[rev-vdW-DF2] fragmentation of surface-bound Al(iPr-amd)(CH3)2 into Al(CH3)2 and iPr-amd adsorbates on the (110) face of NiAl (Al/Ni-terminated), iPr-amd: N,N'-diisopropylacetamidinate: Al-N bond length in the transition state (breaking bond) = 2.84 angstrom, rigid-slab imaginary frequency at the first-order saddle point, given as a positive number = 68 1/cm, transition-state net Bader charge of the adsorbate = -0.40 e, ZPE correction to Ea,fwd = 0.01 eV
[rev-vdW-DF2] reaction Al(Me-amd)* → Al* + Me-amd* on Al/Sc-terminated Al3Sc(111), Me-amd: N,N'-dimethylacetamidinate: Al-N bond length in the transition state (breaking bond) = 2.35 angstrom, rigid-slab imaginary frequency at the first-order saddle point, given as a positive number = 66 1/cm, transition-state net Bader charge of the adsorbate = -0.65 e, ZPE correction to Ea,fwd = -0.03 eV
[rev-vdW-DF2] Me-amd loss from adsorbed Al(Me-amd)(CH3), giving Al(CH3)* + Me-amd*, on Al/Co-terminated CoAl(110), Me-amd: N,N'-dimethylacetamidinate: Al-N bond length in the transition state (breaking bond) = 2.65 angstrom, rigid-slab imaginary frequency at the first-order saddle point, given as a positive number = 32 1/cm, transition-state net Bader charge of the adsorbate = 0.18 e, ZPE correction to Ea,fwd = 0.00 eV
[rev-vdW-DF2] the reaction Al(CH2CHCH2)(N(CH3)2)* → Al(CH2CHCH2)* + N(CH3)2* on Al/Ir-terminated IrAl(110): Al-N bond length in the transition state (breaking bond) = 2.59 angstrom, rigid-slab imaginary frequency at the first-order saddle point, given as a positive number = 174 1/cm, transition-state net Bader charge of the adsorbate = 0.60 e, ZPE correction to Ea,fwd = -0.04 eV
[rev-vdW-DF2] reaction Al(N(CH3)2)2(acac)* → Al(N(CH3)2)(acac)* + N(CH3)2* on Al-terminated RuAl(100), acac: acetylacetonate (remark: the program warned about an electronic state): Al-N bond length in the transition state (breaking bond) = 3.40 angstrom, rigid-slab imaginary frequency at the first-order saddle point, given as a positive number = 84 1/cm, transition-state net Bader charge of the adsorbate = -2.04 e, ZPE correction to Ea,fwd = -0.03 eV
[rev-vdW-DF2] reaction Al(N(CH3)2)2(iPr-amd)* → Al(N(CH3)2)2* + iPr-amd* on Al-terminated θ-CuAl2(001), iPr-amd: N,N'-diisopropylacetamidinate (remark: the surface itself rearranges; a much lower path may exist; DFT didn't follow the whole path): Al-N bond length in the transition state (breaking bond) = 2.91 angstrom, rigid-slab imaginary frequency at the first-order saddle point, given as a positive number = 51 1/cm, transition-state net Bader charge of the adsorbate = -0.82 e, ZPE correction to Ea,fwd = -0.09 eV
[rev-vdW-DF2] reaction AlH(N(CH3)2)2* → AlH(N(CH3)2)* + N(CH3)2* on Al-terminated γ-TiAl(110): Al-N bond length in the transition state (breaking bond) = 3.30 angstrom, rigid-slab imaginary frequency at the first-order saddle point, given as a positive number = 85 1/cm, transition-state net Bader charge of the adsorbate = -1.76 e, ZPE correction to Ea,fwd = -0.09 eV